{"compound": "orthorhombic Fe2BaSe3", "space_group": "Pnma", "method": "vdW-DF-cx", "formation energy [eV per atom]": -0.86}
{"compound": "monoclinic Hg3Tl2Te4", "space_group": "C2/c", "method": "RPBE", "remark": "it relaxed far from the starting structure", "formation energy [eV per atom]": -0.17}